- La₂Al (I4/mcm, No. 140): PBEsol with the coupling to phonons Sommerfeld coefficient γ 15.68 mJ/(mol K²)
- Ni₂H (R3m, No. 160): DFT-r2SCAN largest atomic moment 0.70 μB, magnetisation 0.00 T, size of the spin polarisation at Fermi level 0.0 %, lead of parallel spins over the best other order -6 meV per magnetic atom
- SnIBr (Pnma, No. 62): optB86b-vdW density 5.36 g/cm³, energy above competing phases -5 meV/atom
- PbSb2O6-type CaSb2O6 (P-31m): r²SCAN, of the electrons alone, at long wavelengths birefringence 0.178, refractive index 1.836